Calculated properties

| Crystal | Symmetry | Theory | E_form [eV atom⁻¹] |
|---|---|---|---|
| Ag6InAl2 | C2/c | DFT (r2SCAN) | 0.0 |
| CsNaZnH4 (cesium sodium zinc hydride) | #11 | DFT (r2SCAN) | -0.3 |
| MnP4O11 | #2 | r2SCAN+U | -2.3 |
| RaGa2Te4 (radium gallium telluride) | #97 | r2SCAN+rVV10 | -0.9 |
| Mg6PtIn | R-3m | DFT (r2SCAN) | -0.3 |
| CaY2Ga2 intermetallic | #127 | DFT (r2SCAN) | -0.6 |
| CaCrCoP2 (calcium chromium cobalt phosphide) | #119 | DFT (r2SCAN) | -0.8 |
| K2Zn2Be3F12 (potassium zinc beryllium fluoride) | #198 | DFT (r2SCAN) | -3.2 |
| ZrCuAl2 intermetallic | #166 | DFT (r2SCAN) | -0.5 |
| Ag2Cu2TeO6 | #12 | DFT (r2SCAN) | -0.7 |
| Sc3O2F5 | #62 | DFT (r2SCAN) | -4.1 |
| YV6Ge6 (yttrium vanadium germanide) | #71 | DFT (r2SCAN) | -0.5 |
| Ba5Ga2Se8 (barium gallium selenide) | #64 | r2SCAN+rVV10 | -1.9 |
| BaScAu2Sb2 | P-3m1 | r2SCAN+rVV10 | -0.8 |
| TiPt6In intermetallic | #123 | DFT (r2SCAN) | -0.7 |
| Cs2B12Cl12 | R-3 | DFT (r2SCAN) | -1.1 |
| Fe5Co6Al intermetallic | #71 | DFT (r2SCAN) | -0.3 |
| ZnInAlTeSe3 | #1 | r2SCAN+rVV10 | -0.8 |
| Cs2Cu3NiF10 (cesium copper nickel fluoride) | #2 | r2SCAN+U | -2.3 |
| CaPtSn intermetallic | #189 | DFT (r2SCAN) | -1.0 |
| KCoB4O6F3 | #14 | r2SCAN+U | -2.7 |
| CaCe2Se4 (calcium cerium selenide) | #122 | r2SCAN+rVV10 | -2.2 |
| K2CeAs2O6 | #164 | DFT (r2SCAN) | -2.2 |
| HfVF6 (hafnium vanadium fluoride) | #225 | r2SCAN+U | -3.7 |